{"formula": "a free-standing (010) film of 6 cation layers cut from polar orthorhombic (Pca21) ZrO2", "case": "polar axis c, with 1 × (3 O replaced by 2 N) on each face per 27 Å² cell", "xc": "one-shot HSE06 on r2SCAN+rVV10 orbitals and geometries", "remark": "not checked against measurements; the bare film is only metastable", "ΔE_rxn for the bare film reacting with NH₃ to release H₂O, per 3 O exchanged for 2 N (negative = exothermic) [eV]": 4.477, "ionization energy shift with respect to the bare film (referenced to the bulk band edge, average of both faces) [eV]": -1.63}